DFT results

DFT-LDA gives In4Ga3Te6Se in P-1, #2 an electronic density of states near the Fermi level (within about 0.4 eV) of 0.446 states/eV per atom.
r2SCAN meta-GGA gives a NbRh2Zn(100) slab in I4/mmm, #139 (film 6.1 angstroms in thickness) a mean nearest-neighbor separation of 2.634 angstrom, a distance between the top and bottom atomic planes of the slab of 4.298 angstrom and a shortest interatomic contact of 2.581 angstrom.
r2SCAN meta-GGA gives a neutral Si vacancy (next to 1 Mo, 5 Si and 4 W) in W4MoSi10 in Immm (30-atom cell) an average outward movement of the atoms coordinating the defect site of -0.025 angstrom and a largest displacement magnitude among host-lattice atoms of 0.117 angstrom.
PET-MAD-S 1.6 (machine-learned potential) predicts that a neutral missing strontium atom in SrAuZnSi2 in I-4m2, #119 (25-site supercell, all Δμ = 0 relative to the elemental phases) has a defect formation energy of 3.4 eV.
DFT (PBEsol) gives AuCuSn in P4/nmm, #129 (remark: doubtful) an electronic density of states near the Fermi level (within about 0.4 eV) of 0.329 states/eV per atom.
MACE-MPA-0 (machine-learned potential) gives barium substituting for cesium in CsRbH2 in P4/mmm, #123 (substitution level 1/8) an energy of substitution of -0.3 eV.
HSE06 hybrid DFT predicts that Hf3Cu in P4/mmm, #123 has an electronic density of states near the Fermi level (within about 0.4 eV) of 0.695 states/eV per atom.
HSE06 hybrid DFT gives a Co3PdNi(11-20) slab in R3m, #160 (film 6.4 angstroms in thickness) (remark: doubtful: the run may have ended in a false, metastable or unconverged electronic or spin state) a WF of 4.3 eV.
PBEsol+DMFT predicts that FePt6Cu in Fm-3m, #225 (remark: not the ground state) has a largest long-lived d-shell local moment in the paramagnetic state of 2.941 Bohr magnetons and a largest instantaneous d-shell moment m_inst of 3.095 Bohr magnetons.
SOGGA predicts that a neutral missing chlorine atom in a sheet of zirconium monochloride (ZrCl) (Zr-rich limit, 36-atom supercell) (remark: doubtful: it includes the strain energy of another functional's geometry) has a defect formation energy of 1.1 eV.
DFT-LDA predicts that HfTaS2Te2 in P3m1, #156 (remark: doubtful: it includes the strain energy of another functional's geometry) has a formation enthalpy of -1.0 eV/atom.
r2SCAN meta-GGA predicts that a VMn2Co(110) slab in Fm-3m, #225 (film 6.0 angstroms in thickness) (remark: doubtful) has a calculated VBM–CBM gap of 0.0 eV.
r2SCAN meta-GGA gives silicon substituting for gallium (site 1 of 4) in Mg2Ga9Al in P4/mmm, #123 (substitution level 1/18) an energy of substitution of 0.8 eV.
DFT-LDA gives bismuth substituting for tin in MnSn2SbO8 in Cmmm, #65 (substitution level 1/4) an electronic density of states near the Fermi level (within about 0.4 eV) of 0.161 states/eV per atom, a spin polarization ratio near the Fermi energy of 31.40 %, a total spin magnetic moment of the cell of 6.972 Bohr magnetons and a highest spin magnetic moment among all atomic sites of 3.442 Bohr magnetons.
TPSS gives I substituting for Te (4-fold site) in Rh3Te8 in R-3 (1 in 24) an electronic density of states near the Fermi level (within about 0.4 eV) of 0.337 states/eV per atom.
vdW-DF-cx gives Fe2CoPd3 in P4/mmm, #123 an electronic density of states near the Fermi level (within about 0.2 eV) of 0.988 states/eV per atom, a spin polarization ratio near the Fermi energy of -73.91 % and a highest spin magnetic moment among all atomic sites of 2.936 Bohr magnetons.
HISS predicts that a (100) film of SrMg2Ir2 (about 11 Å thick (on the ordered crystal's own axes), with Ru for the outermost Ir) has a net magnetization of 0.3 μ_B/atom.
HSE06 hybrid DFT predicts that Nb5WPtAl in Pmm2, #25 (remark: doubtful: it includes the strain energy of another functional's geometry) has a formation enthalpy of -0.3 eV/atom.
r2SCAN meta-GGA gives scandium substituting for zirconium in ZrIr2Pd in P4/mmm, #123 (substitution level 1/8) a cell parameter a of 3.986 angstrom, a lattice parameter c of 3.915 angstrom, an average of the 12 shortest interatomic distances from the doping site of 2.797 angstrom and a relative variation of the volume per atom of -0.349 %.
vdW-DF-cx gives a neutral missing cadmium atom in Mg2CdZn5O8 in P3m1, #156 (64-atom simulation cell) (remark: doubtful: the moment doesn't fit the electron count, so bands are partly filled on this k-mesh) a total spin magnetic moment of the cell of 1.639 Bohr magnetons and a highest spin magnetic moment among all atomic sites of 0.578 Bohr magnetons.
DFT (PBEsol) predicts that platinum substituting for indium in CuAu-ordered copper indium sulfide in P-4m2, #115 (substitution level 1/8) (remark: doubtful) has a total spin magnetic moment of the cell of 0.178 Bohr magnetons and a highest spin magnetic moment among all atomic sites of 0.062 Bohr magnetons.
BEEF-vdW predicts that tantalum substituting for titanium in TiNb2Mo5 in I4/mmm, #139 (substitution level 1/4) (remark: doubtful: it includes the strain energy of another functional's geometry) has an energy of substitution of -0.2 eV.
r²SCAN+rVV10 gives a β-tungsten monoboride(100) slab (film 7.9 angstroms in thickness) an electronic density of states near the Fermi level (within about 0.2 eV) of 0.456 states/eV per atom.
PET-OMat-S+D3(BJ) (machine-learned potential) predicts that HfZr3Pd4Ge4 in Pm, #6 has a formation enthalpy of -0.9 eV/atom.
mBJ predicts that Mg3SnSSe3 in Cm, #8 has an absorption edge at α = 10 μm⁻¹ of 2.554 eV, a reflectivity R(λ = 589 nm) of 27.93 %, a real refractive index (589 nm) of 3.241, an extinction coefficient k at 589 nm of 0.000, a real refractive index (193 nm) of 1.841 and an extinction coefficient k at 193 nm of 1.740.
r²SCAN+SOC gives RbTl2ClBr2 in Cm (remark: doubtful: it includes the strain energy of another functional's geometry) an energy of mixing ΔE_mix (reference states: Tl3ClBr2 and Rb3ClBr2, both in space group P-3m1) of 1.124 meV per atom.
OFR2 gives niobium substituting for tellurium in Fr4TeO5 in I4, #79 (substitution level 1/4) (remark: doubtful: the cell's symmetry or starting geometry may have kept it from a lower structure) a highest spin magnetic moment among all atomic sites of 0.224 Bohr magnetons.
rev-vdW-DF2 gives Pt2Te3 in R-3c, #167 an electronic density of states near the Fermi level (within about 0.4 eV) of 0.486 states/eV per atom.
DFT (PBEsol) predicts that Br substituting for S in TiS in P-6m2 (1 in 18) has an electronic density of states near the Fermi level (within about 0.4 eV) of 0.342 states/eV per atom.
BLYP predicts that calcium substituting for yttrium in β-yttrium disilicate in C2/m, #12 (substitution level 1/6) (remark: doubtful: it includes the strain energy of another functional's geometry) has an energy of substitution of 3.7 eV.
r2SCAN meta-GGA predicts that a Hf2CrN3(001) slab in I4/mmm, #139 (film 19.7 angstroms in thickness) has a net magnetization of 0.5 μ_B/atom.
r2SCAN meta-GGA gives antimony substituting for platinum (11-fold site) in diplatinum silicide (Pt2Si) in P31m, #157 (substitution level 1/18) an energy of substitution of 2.4 eV.